At the ωB97M-V/SMD//B3LYP-D4 level, the third transition state in the aqueous cleavage of the Si-O bond of Si(OH)3-OH by water (6 further explicit waters, in pure water, associative path; at this point: Si-O breaks) shows a Wiberg bond index of the Si–O bond to the leaving group of 0.27, an IAO charge on the central Si atom of 1.89 e and a charge of the departing O atom in the intrinsic atomic orbital basis of -0.74 e.
According to LDA on r²SCAN+rVV10 geometries, a substrate-free Hf0.5Zr0.5O2 film with a thickness of 6 cation layers, cut parallel to the (001) plane of the polar Pca21 crystal (polar axis c, Hf and Zr in alternate planes, 1×2 cell, with 2 × (OH⁻ added on the positive face and H⁺ added on the negative face), doped with 1 N for O and 1 F for O per 53 Å² cell, dopants in the outermost cation layer at the polarization's positive face) (remark: not checked against measurements; includes a lasting rearrangement of the host; sensitive to the arrangement of H) has a doping-induced change in the vacuum level difference (positive polar surface minus negative polar surface) of -0.52 eV.
At the DFT-r2SCAN level, the recoil ejection of HfCl from the surface of amorphous HfO2 surface with 6.7 nm⁻² OH, modified by OH→Cl replacement at 5.0 nm⁻² (outward normal recoil direction for the entire HfCl unit, held by 3 Hf-O and 2 Hf-Cl bonds to the surface, Hf 2.36 Å below the uppermost atom, 1.19 nm² slab at 0 K) (remark: not checked against measurements; a learned potential made the glass) shows a frozen-geometry removal energy E_rem of neutral HfCl of 18.92 eV.
According to DFT-r2SCAN, S substituting for Al at the Σ3 (112)[1-10] symmetric tilt grain boundary in IrAl with the CsCl structure (substitutional at the most compressed Al site, one solute per 0.88 nm²) (remark: not checked against measurements) has a ΔE_seg from a substitutional site in bulk IrAl (negative = attractive) of -0.66 eV.
At the DFT-r2SCAN level, a Ga atom (neighbours O at 1.83, 1.84 and 1.89 Å; H at 1.63 Å; nearest metal In at 2.94 Å; 1.63 Å from the defect) at an O vacancy holding one H (charge 0; as H on metal; the missing O was bonded to 2 In and 1 Ga; nearest metals Ga at 2.0 Å, In at 2.1 Å, In at 2.2 Å, In at 3.2 Å and Zn at 3.3 Å) in amorphous In-Ga-Zn-O (In:Ga:Zn = 1:2:1) (remark: not checked against measurements; a learned potential made the glass; it may ionize in a larger cell; this method's Ga and In couplings were 30 to 70% too small in two measured radicals; the isotropic part lacks core polarization; this form is never the stable one in HSE06) shows an isotropic hyperfine coupling a_iso of gallium-69 of 404 MHz, a principal value of A(⁶⁹Ga) with the smallest magnitude of 383 MHz, a principal ⁶⁹Ga HFCC (middle in magnitude) of 385 MHz and a principal value of A(⁶⁹Ga) with the largest magnitude of 443 MHz.
At the DLPNO-CCSD(T)/CBS//B3LYP-D4 plus ωB97M-V/SMD solvation level, the aqueous cleavage of the Si-C bond of SiF3-CH2NH2 (a cluster model of a low-k film, as made or after a plasma) by HF (3 further explicit waters, etchant at 1 mol/L, associative path) (remark: this method missed its lab check) shows a ΔG‡(25 °C, largest rise from reactants or any earlier minimum, incl. off-path) of 125.5 kJ/mol and a log₁₀(k_TST/s⁻¹) per bond (25 °C, [etchant] = 1 M) of -9.2.
According to PBE0-D3(BJ)//ωB97X-D3(BJ), the gas-phase silylation RuOF4 + SiHCl3 → RuO(SiCl3)F3 + HF (remark: not checked against measurements; a species has a lower, rearranged form) has a ΔH_rxn at 298 K of -92.6 kJ/mol.
At the HSE06//r²SCAN+rVV10 level, the removal of one surface atom as SiI3(g) on originally adsorbate-free Si(100) with buckled dimer rows in p(2×2) order, with 10.2 I nm⁻² added by adsorption (1.18 nm² surface cell) (remark: not checked against measurements; a rebuilt layer, which a real surface needn't reach; an upper bound) shows an E_removal (easiest site found, any ligands from the surface) of 1.05 eV.
According to RPBE, diffusion of the pair of substitutional C and a vacancy on Si sites in bulk tetragonal WSi2 (remark: the same calculation in r2SCAN missed its lab check) has an activation energy for migration of 1.79 eV.
According to TASK, a V_N–O complex near the Si(001)/Si2N2O interface (at a depth of 0.2 Å in the Si from interface 1) (remark: one site in one model; one charge is only metastable; includes a wider rearrangement of the stack; the same calculation in HSE06 missed its lab check) has an ε(0/-1) − E_VBM, Si of 1.01 eV.
At the RPBE level, a perfect crystal of hcp Ru (tension normal to (21-30) at 0 K, lateral lattice fixed, no shear, smallest cell so no slip is possible, tensile stress positive) shows a normal stress σ at a strain of 18% of 40.2 GPa, a normal stress σ at a strain of 19.5% of 40.2 GPa, a normal stress σ at a strain of 20.25% of 40.1 GPa, a normal stress σ at a strain of 21% of 39.9 GPa, a normal stress σ at a strain of 24% of 38.7 GPa and a normal stress σ at a strain of 27% of 37.3 GPa.
At the r²SCAN+rVV10 level, NaCl-type GaN with Cr substituting 8.33% of the cations (fully relaxed, single Ga44Cr4N48 SQS) (remark: an electronic state is unsure) shows an average QTAIM atomic charge of Ga of 1.76 e, an average QTAIM atomic charge of Cr of 1.63 e and an average QTAIM atomic charge of N of -1.75 e.
At the DFT (LDA) level, the 16-formula-unit anatase TiO2 cell containing 1 Bi_Ti and 1 F_O (lowest-energy arrangement identified, zero stress, space group P1, ideal anatase setting with a ≤ b, monodomain, clamped (constant-strain) response at 0 K) (remark: the same calculation in r2SCAN+rVV10 missed its lab check; functionals give different space groups; the cell is polar, so this may be a frozen ferroelectric's response) shows a lowest principal static dielectric constant of 27.0, a middle principal value of the diagonalised static permittivity tensor of 43.5 and a maximum principal static relative permittivity of 91.3.
At the rev-vdW-DF2 level, the reaction N2H4* → 2 NH2* on Rh(111) precovered with 1.3 hfac per nm² (1.57 nm² cell, hfac: hexafluoroacetylacetonate) (remark: this method missed its lab check on clean surfaces' barriers; any barrier to entering the layer is left out) shows a TS energy vs. gas-phase reactant of -1.54 eV.
According to PBEsol at r²SCAN's lattice, Ca on Y's site next to interstitial H in cubic Y2O3 (space group Ia-3) (charge 0, C1 symmetry, local vibrational mode: the 2nd highest of 3, a bend or wag of H across its bond to O) has a mode frequency (harmonic) of 959 cm-1.
At the LAK with a full core hole on r²SCAN geometries level, an O atom (neighbours Ga at 2.02 Å (which has 5 O), In at 2.08 Å (6 O), In at 2.14 Å (6 O), In at 2.64 Å (6 O)) in amorphous InGaO_x (In/Ga = 3/1) (quenched structure 5, no defects, broadening of 1 eV, energy axis shifted so the ZnO peak matches experiment) (remark: such values missed their lab check; a learned potential made the glass) shows a X-ray absorption onset E_onset at the O K edge (0.25 Mb criterion) of 531.35 eV, an intensity-weighted mean energy of the O K-edge absorption (528–548 eV) of 538.61 eV, an energy of the 1st of 2 peaks in the oxygen K-edge X-ray absorption spectrum of 533.8 eV and an O K-edge absorption peak energy (2nd of 2 peaks) of 540.2 eV.
At the PBEsol on HSE06 geometries level, an O vacancy (charge 0; 4.4 Å into the amorphous Al2O3 from the interface; nearest its centre are Al at 1.7 Å, Al at 1.9 Å and Al at 1.9 Å) in a stack of β-Ga2O3(-201) capped with amorphous Al2O3 (remark: atoms' shifts narrowly missed their lab check; one small model of the interface; the glass has partly ordered) shows a defect-induced initial-state Al 2p core-level shift for one atom 1.7 Å from the defect center of 0.26 eV, an initial-state Al 2p core-electron binding energy shift (ΔCEBE) induced by the defect on one atom lying 1.9 Å from its centre, the lower in value of 2 classes at that radius of 0.20 eV, an initial-state contribution to the defect-induced Al 2p binding-energy shift ΔEB of an individual atom 1.9 Å from the defect center (algebraically higher of 2 distinct shifts at that distance) of 0.27 eV, an initial-state O 1s core-electron binding energy shift (ΔCEBE) induced by the defect on one atom lying 2.4 Å from its centre, the lower in value of 2 classes at that radius of 0.26 eV, an initial-state contribution to the defect-induced O 1s binding-energy shift ΔEB of an individual atom 2.4 Å from the defect center (algebraically higher of 2 distinct shifts at that distance) of 0.37 eV and a defect-induced O 1s core-level binding energy shift (initial-state approximation, mean of 2 atoms at 2.6 Å from the defect centre) of 0.20 eV.
At the rev-vdW-DF2 level, subsurface interstitial B under the Si-terminated MnP-type RhSi(011) surface (axes b < a < c, 1.3 B atoms/nm², most stable site 2.15 to 4.3 Å deep) shows a greatest distance moved by a host atom of 0.36 angstrom and an elastic strain energy stored in the host lattice of 0.85 eV.
According to r²SCAN+rVV10//rev-vdW-DF2, the reaction Mo2N(s) + MoCl4(g) → 2 MoCl2(s) + MoN(s) (remark: this method missed its lab check, putting depositions too far uphill) has a reaction energy from total electronic energies of -2.58 eV, a ΔG at 200 °C with each gas at 1 bar of -1.30 eV, a ΔG at 300 °C with each gas at 1 bar of -1.05 eV and a ΔG at 400 °C with each gas at 1 bar of -0.80 eV.
At the r²SCAN+rVV10 level, a single Sb adatom on bare InP(110) (remark: this method missed its lab check on barriers) shows an Ed (hopping, second easiest direction) of 1.050 eV.
According to r²SCAN with a full core hole, an O atom (neighbours In at 2.06 Å (which has 4 O), In at 2.16 Å (5 O), Zn at 2.16 Å (4 O), In at 2.34 Å (6 O); 2.42 Å from the defect) at an O vacancy (charge +2; the missing O was bonded to 2 In and 2 Zn; nearest metals Zn at 1.9 Å, Zn at 2.3 Å, In at 2.3 Å, In at 3.0 Å and Zn at 3.3 Å) in low-density amorphous InGaZnO4 (4.75 g/cm³) (1 eV smearing, energy calibration from the experimental ZnO peak position) (remark: such values missed their lab check; a learned potential made the glass; the structure isn't a minimum in HSE06; includes a lasting rearrangement of the glass) has a X-ray absorption onset E_onset at the O K edge (0.25 Mb criterion) of 531.26 eV, an intensity-weighted mean energy of the O K-edge absorption (528–548 eV) of 538.10 eV, an energy of the 1st of 2 peaks in the oxygen K-edge X-ray absorption spectrum of 532.9 eV and an O K-edge absorption peak energy (2nd of 2 peaks) of 538.3 eV.
At the PBEsol ΔSCF on r²SCAN+rVV10 geometries level, a surface Ti atom (bonded to 8 Si, and to N of the adsorbate; 0.2 Å above the adsorbate-free surface's top heavy atom; one of 2 alike) beside intact adsorbed Hf(NEtMe)4 on bare TiSi2 (001) substrate (C54 phase) (adsorbed at a surface density of 0.64 × 10¹⁴ per cm²) (remark: its lab check passed, but had no case like this; the thin slab distorts; the surface is metastable, as it has a lower form) shows a Ti 2p3/2 CLS relative to the substrate component of 0.77 eV.
According to harmonic transition-state theory on optB88-vdW//rev-vdW-DF2, the dissociation of adsorbed SiHCl3 into adsorbed SiCl3 and H on Cl-covered, Si-terminated tetragonal MoSi2(112) (8.1 Cl nm⁻²) (surface cell area 1.24 nm²) (remark: the same calculation in rev-vdW-DF2 missed its lab check on clean surfaces' barriers; the surface itself rearranges; the layer has a lower arrangement that the search missed; the layer rearranges into a higher form than its reference, and a lower one may exist; may include a further rebuilding of the surface; may be too fast, as any rise to the separated fragments isn't counted) has a log10 of the forward rate constant in s⁻¹ at 200 °C of -13.8, a log10 of the forward rate constant in s⁻¹ at 300 °C of -9.3 and a log10 of the forward rate constant in s⁻¹ at 400 °C of -6.1.
According to LAK on r²SCAN geometries, a Zn atom (bonded to 5 O; 3.39 Å from the defect) at an O vacancy (charge +2; the missing O was bonded to 2 In and 1 Zn; nearest metals In at 2.3 Å, Zn at 2.4 Å, In at 2.6 Å, Zn at 2.9 Å and In at 3.1 Å) in amorphous In-Ga-Zn-O (In:Ga:Zn = 4:1:1) (remark: such values missed their lab check; a learned potential made the glass) has a ⁶⁷Zn quadrupolar coupling constant C_Q of 9.5 MHz.